Simulation summary

According to PET-MAD-S 1.6 (machine-learned potential), TaSF2 [P4/mmm, no. 123] has a lowest optical phonon frequency at Γ (imaginary shown as negative) of 150.9 cm^-1. According to r²SCAN, MgZnSSe [P3m1, no. 156] has a lowest optical phonon frequency at Γ (imaginary shown as negative) of 72.23 cm^-1. At the SevenNet-l3i5 (machine-learned potential) level, alpha-titanium [P63/mmc, no. 194] shows a lowest optical phonon frequency at Γ (imaginary shown as negative) of 89.28 cm^-1. At the r2SCAN+D3(BJ) level, ordered In0.5Ga0.5S [P-6m2, no. 187] shows a lowest optical phonon frequency at Γ (imaginary shown as negative) of 19.86 cm^-1. According to GGA-PBE, ordered Sn0.2Si0.8C [P3m1, no. 156] (-3.6% biaxial strain in (0001), no Poisson relaxation) has a lowest optical phonon frequency at Γ (imaginary shown as negative) of 98.94 cm^-1. At the PET-OMat-S (machine-learned potential) level, ordered In0.5Ga0.5P [P3m1, no. 156] (+1.8% shear, axes [1-100] and [11-20]) shows a lowest optical phonon frequency at Γ (imaginary shown as negative) of 60.47 cm^-1. According to PET-OMat-S (machine-learned potential), cubic double perovskite strontium gallium tantalate (+3% (110) biaxial strain) has a lowest optical phonon frequency at Γ (imaginary shown as negative) of -104.2 cm^-1. According to LDA, Hg5S3Se2 [I-4m2] has a lowest optical phonon frequency at Γ (imaginary shown as negative) of 17.05 cm^-1. According to PET-MAD-S 1.6 (machine-learned potential), a 2D sheet of TiS2 (titanium disulfide) has a lowest optical phonon frequency at Γ (imaginary shown as negative) of 128.9 cm^-1. At the LDA level, Hf2ZrTiO8 [P-4m2, no. 115] (+0.8% (001) biaxial strain) shows a lowest optical phonon frequency at Γ (imaginary shown as negative) of -158.3 cm^-1 and a direction-averaged optical dielectric constant of 4.869. At the GGA-PBE level, RuSi2 [Fm-3m, no. 225] (keeping the NiSi2 lattice) shows a lowest optical phonon frequency at Γ (imaginary shown as negative) of 340.2 cm^-1. According to GGA-PBE, AgAlSSe [R3m, no. 160] (-1.5% (0001) biaxial strain) has a lowest optical phonon frequency at Γ (imaginary shown as negative) of 43.47 cm^-1.